Simulation summary

Formula; Symmetry; Functional; Energy of formation [eV per atom]
MoNiF6; R-3; DFT (PBE); -2.2
PdBiO2Br; Cmcm; r2SCANh; -0.8
Th2Sn; I4/mcm; DFT (r2SCAN); -0.5
ZnHfO3; R3c; r2SCANh; -2.9